Computed values

scalar-relativistic r2SCAN run on pair of neutral Na and Mn atoms in vacuum, lowest electronic state identified finished: splitting between the two lowest-energy electron configurations found (R = 1.1 Å) = 0.27 eV, splitting between the two lowest-energy electron configurations found (R = 1.2 Å) = 0.13 eV, splitting between the two lowest-energy electron configurations found (R = 1.3 Å) = 0.22 eV, splitting between the two lowest-energy electron configurations found (R = 1.4 Å) = 0.09 eV, splitting between the two lowest-energy electron configurations found (R = 1.5 Å) = 0.30 eV, splitting between the two lowest-energy electron configurations found (R = 1.6 Å) = 0.44 eV
scalar-relativistic r2SCAN run on pair of neutral He and Ga atoms in vacuum, lowest electronic state identified finished: splitting between the two lowest-energy electron configurations found (R = 0.5 Å) = 0.28 eV, splitting between the two lowest-energy electron configurations found (R = 0.6 Å) = 0.19 eV, splitting between the two lowest-energy electron configurations found (R = 0.7 Å) = 0.67 eV, splitting between the two lowest-energy electron configurations found (R = 2.2 Å) = 0.80 eV, splitting between the two lowest-energy electron configurations found (R = 2.4 Å) = 0.54 eV, splitting between the two lowest-energy electron configurations found (R = 2.6 Å) = 0.36 eV
scalar-relativistic r2SCAN run on pair of neutral C and Mo atoms in vacuum, lowest electronic state identified finished: splitting between the two lowest-energy electron configurations found (R = 0.7 Å) = 0.15 eV, splitting between the two lowest-energy electron configurations found (R = 0.8 Å) = 0.05 eV, splitting between the two lowest-energy electron configurations found (R = 0.9 Å) = 0.33 eV, splitting between the two lowest-energy electron configurations found (R = 1 Å) = 0.83 eV, splitting between the two lowest-energy electron configurations found (R = 1.1 Å) = 0.81 eV, splitting between the two lowest-energy electron configurations found (R = 1.2 Å) = 0.72 eV
scalar-relativistic r2SCAN run on system of two uncharged W atoms in free space, lowest electronic state identified finished: splitting between the two lowest-energy electron configurations found (R = 0.45 Å) = 0.14 eV, splitting between the two lowest-energy electron configurations found (R = 0.5 Å) = 0.27 eV, splitting between the two lowest-energy electron configurations found (R = 0.6 Å) = 0.14 eV, splitting between the two lowest-energy electron configurations found (R = 0.7 Å) = 0.09 eV, splitting between the two lowest-energy electron configurations found (R = 0.8 Å) = 0.22 eV, splitting between the two lowest-energy electron configurations found (R = 0.9 Å) = 0.18 eV
scalar-relativistic r2SCAN run on pair of neutral Mo and W atoms in vacuum, lowest electronic state identified finished: splitting between the two lowest-energy electron configurations found (R = 0.9 Å) = 0.41 eV, splitting between the two lowest-energy electron configurations found (R = 1 Å) = 0.52 eV, splitting between the two lowest-energy electron configurations found (R = 1.1 Å) = 0.52 eV, splitting between the two lowest-energy electron configurations found (R = 1.2 Å) = 0.52 eV, splitting between the two lowest-energy electron configurations found (R = 1.3 Å) = 0.55 eV, splitting between the two lowest-energy electron configurations found (R = 1.4 Å) = 0.64 eV
scalar-relativistic r2SCAN run on pair of neutral Se and Pt atoms in vacuum, lowest electronic state identified finished: splitting between the two lowest-energy electron configurations found (R = 1.5 Å) = 0.97 eV, splitting between the two lowest-energy electron configurations found (R = 1.6 Å) = 0.99 eV
scalar-relativistic r2SCAN run on an isolated pair of neutral Zr and Ta atoms, lowest electronic state found finished: splitting between the two lowest-energy electron configurations found (R = 1.6 Å) = 0.14 eV, splitting between the two lowest-energy electron configurations found (R = 1.8 Å) = 0.47 eV, splitting between the two lowest-energy electron configurations found (R = 2 Å) = 0.29 eV
scalar-relativistic r2SCAN run on an isolated pair of neutral Cl and Sn atoms, lowest electronic state found finished: splitting between the two lowest-energy electron configurations found (R = 0.45 Å) = 0.83 eV, splitting between the two lowest-energy electron configurations found (R = 0.5 Å) = 0.47 eV, splitting between the two lowest-energy electron configurations found (R = 0.6 Å) = 0.63 eV
scalar-relativistic r2SCAN run on an isolated pair of neutral P and Zr atoms, lowest electronic state found finished: splitting between the two lowest-energy electron configurations found (R = 0.2 Å) = 0.66 eV, splitting between the two lowest-energy electron configurations found (R = 0.25 Å) = 0.68 eV, splitting between the two lowest-energy electron configurations found (R = 0.3 Å) = 0.69 eV, splitting between the two lowest-energy electron configurations found (R = 0.35 Å) = 0.79 eV, splitting between the two lowest-energy electron configurations found (R = 0.4 Å) = 0.96 eV, splitting between the two lowest-energy electron configurations found (R = 0.8 Å) = 0.23 eV
scalar-relativistic r2SCAN run on pair of neutral F and La atoms in vacuum, lowest electronic state identified finished: splitting between the two lowest-energy electron configurations found (R = 0.4 Å) = 0.06 eV, splitting between the two lowest-energy electron configurations found (R = 0.45 Å) = 0.04 eV, splitting between the two lowest-energy electron configurations found (R = 0.5 Å) = 0.71 eV, splitting between the two lowest-energy electron configurations found (R = 0.6 Å) = 0.16 eV, splitting between the two lowest-energy electron configurations found (R = 0.7 Å) = 0.02 eV, splitting between the two lowest-energy electron configurations found (R = 0.8 Å) = 0.17 eV
scalar-relativistic r2SCAN run on an isolated pair of neutral Ni and Pd atoms, lowest electronic state found finished: splitting between the two lowest-energy electron configurations found (R = 0.9 Å) = 0.30 eV, splitting between the two lowest-energy electron configurations found (R = 1 Å) = 0.35 eV, splitting between the two lowest-energy electron configurations found (R = 1.1 Å) = 0.35 eV, splitting between the two lowest-energy electron configurations found (R = 1.2 Å) = 0.33 eV, splitting between the two lowest-energy electron configurations found (R = 1.3 Å) = 0.28 eV, splitting between the two lowest-energy electron configurations found (R = 1.4 Å) = 0.10 eV
scalar-relativistic r2SCAN run on pair of neutral Ga and Pd atoms in vacuum, lowest electronic state identified finished: splitting between the two lowest-energy electron configurations found (R = 1.1 Å) = 0.05 eV, splitting between the two lowest-energy electron configurations found (R = 1.2 Å) = 0.60 eV, splitting between the two lowest-energy electron configurations found (R = 1.3 Å) = 0.83 eV, splitting between the two lowest-energy electron configurations found (R = 1.4 Å) = 0.99 eV